NaWSi$_{2}$ [Cmcm] / DFT (r2SCAN) (remark: the magnetic order is undecided) / maximum local magnetic moment: 0.17 μB / saturation magnetization: 0.01 T / magnitude of the spin polarization at the Fermi level: 13 % / energy by which FM order is favored over the best competing order: 3 meV per magnetic atom
infinite-layer SrCuO2 [P4/mmm] / hybrid DFT (HSE06) / maximum local magnetic moment: 0.64 μB / saturation magnetization: 0.00 T
Fe2CoB2 [P4/mbm] / DFT (r2SCAN) / maximum local magnetic moment: 2.35 μB / saturation magnetization: 1.68 T / magnitude of the spin polarization at the Fermi level: 45 % / energy by which FM order is favored over the best competing order: 116 meV per magnetic atom
LiMgSc5V2N8 [R3m] / DFT (r2SCAN) / maximum local magnetic moment: 1.50 μB / saturation magnetization: 0.10 T / magnitude of the spin polarization at the Fermi level: 48 % / energy by which FM order is favored over the best competing order: -28 meV per magnetic atom
YV$_{6}$S$_{8}$ [P1] / DFT (r2SCAN) / maximum local magnetic moment: 1.71 μB / saturation magnetization: 0.00 T / magnitude of the spin polarization at the Fermi level: 0.00 %
Co$_{4}$Pt$_{4}$Ga [I4/mmm] / DFT (r2SCAN) / maximum local magnetic moment: 2.10 μB / saturation magnetization: 0.84 T / magnitude of the spin polarization at the Fermi level: 46 % / energy by which FM order is favored over the best competing order: 4 meV per magnetic atom
Cu$_{5}$CoSc$_{6}$O$_{13}$ [Amm2] / r2SCAN+U / maximum local magnetic moment: 2.73 μB / saturation magnetization: 0.00 T / energy by which FM order is favored over the best competing order: -251 meV per magnetic atom
Ba$_{5}$Fe$_{8}$Co$_{2}$As$_{10}$ [I4/m] / DFT (r2SCAN) / maximum local magnetic moment: 2.92 μB / saturation magnetization: 0.00 T / magnitude of the spin polarization at the Fermi level: 0.00 %
AlVO$_{3}$ [R3c] / r2SCANh / maximum local magnetic moment: 1.55 μB / saturation magnetization: 0.50 T / energy by which FM order is favored over the best competing order: 6 meV per magnetic atom
Sr$_{3}$VO$_{5}$ [C2/m] / r2SCAN+U / maximum local magnetic moment: 0.76 μB / saturation magnetization: 0.00 T / energy by which FM order is favored over the best competing order: -13 meV per magnetic atom
VAl$_{3}$C$_{3}$ [P6$_{3}$/mmc] / DFT (r2SCAN) / maximum local magnetic moment: 1.45 μB / saturation magnetization: 0.00 T / magnitude of the spin polarization at the Fermi level: 0.00 % / energy by which FM order is favored over the best competing order: -139 meV per magnetic atom
Cu4IrO4 [Pmm2] / DFT (r2SCAN) (remark: the magnetic order is undecided) / maximum local magnetic moment: 0.60 μB / saturation magnetization: 0.02 T / magnitude of the spin polarization at the Fermi level: 12 % / energy by which FM order is favored over the best competing order: -29 meV per magnetic atom